Simulation summary

According to HSE06, CsRbReO4 (I-4) has a calculated smallest direct band-gap energy E_g,dir of 2.24 eV.
According to HSE06, Sr₂BN₂Cl (#62) has a calculated smallest direct band-gap energy E_g,dir of 4.05 eV and a calculated energy gap including spin-orbit interaction of 3.89 eV.
According to HSE06, K3Mg2ZnF9 (P-3m1) has a calculated smallest direct band-gap energy E_g,dir of 8.58 eV and a calculated energy gap including spin-orbit interaction of 8.51 eV.
According to GW (G0W0 from r2SCAN), strontium titanium trioxide (SrTiO₃) (#99) has a calculated smallest direct band-gap energy E_g,dir of 4.10 eV, a quasiparticle weight at the valence band maximum of 0.74, a renormalisation factor Z at the conduction-band minimum of 0.75, a calculated energy gap including spin-orbit interaction of 3.63 eV and a calculated lowest direct bandgap including spin-orbit interaction of 4.08 eV. Experiment gives SrTiO3 (cubic perovskite, Pm-3m) a smallest direct gap of 3.75 eV. Experiment gives SrTiO3 (perovskite, Pm-3m) a band gap of 3.3 eV.
At the GW (G0W0 from r2SCAN) level, SrGa₄O₇ (#15) shows a calculated smallest direct band-gap energy E_g,dir of 5.23 eV, a quasiparticle weight at the valence band maximum of 0.77, a renormalisation factor Z at the conduction-band minimum of 0.85, a calculated energy gap including spin-orbit interaction of 5.21 eV and a calculated lowest direct bandgap including spin-orbit interaction of 5.23 eV.
At the HSE06 level, scandium thiophosphate (ScPS₄) (#14) shows a calculated smallest direct band-gap energy E_g,dir of 2.77 eV and a calculated energy gap including spin-orbit interaction of 2.77 eV.
At the r2SCAN+U level, cobalt(II) metavanadate (CoV₂O₆) (#15) shows a calculated smallest direct band-gap energy E_g,dir of 2.47 eV.
According to HSE06, C₁₄H₁₄CoN₂O₄ (#2) has a calculated smallest direct band-gap energy E_g,dir of 2.94 eV.
According to HSE06, BaSrZnP₂ (#36) has a calculated smallest direct band-gap energy E_g,dir of 1.49 eV and a calculated energy gap including spin-orbit interaction of 1.27 eV.
According to GW (G0W0 from r2SCAN), BaAs₂P (#12) has a calculated smallest direct band-gap energy E_g,dir of 1.62 eV, a quasiparticle weight at the valence band maximum of 0.76, a renormalisation factor Z at the conduction-band minimum of 0.78, a calculated energy gap including spin-orbit interaction of 1.10 eV and a calculated lowest direct bandgap including spin-orbit interaction of 1.57 eV.
At the r2SCAN+U level, TlMgNpBr₆ (#163) shows a calculated smallest direct band-gap energy E_g,dir of 2.84 eV and a calculated energy gap including spin-orbit interaction of 2.64 eV.
According to HSE06, palladous sulfate (PdSO₄) (#9) has a calculated smallest direct band-gap energy E_g,dir of 3.09 eV and a calculated energy gap including spin-orbit interaction of 3.00 eV.